Calculated properties

r²SCAN run on tetragonal K2Mg5Pb3 in #139 finished: wavelength (dip in reflectance) = 480 nm, reflectance (dip in reflectance) = 54 %
r2SCAN+rVV10 run on monoclinic Au2SbF8 in #12 finished: wavelength (dip in reflectance) = 570 nm, reflectance (dip in reflectance) = 6 %
r²SCAN run on tetragonal Ti2Rh3Zn in #123 finished: wavelength (dip in reflectance) = 620 nm, reflectance (dip in reflectance) = 46 %
r²SCAN run on orthorhombic Ca2YS3 in #71 finished: wavelength (dip in reflectance) = 590 nm, reflectance (dip in reflectance) = 2 %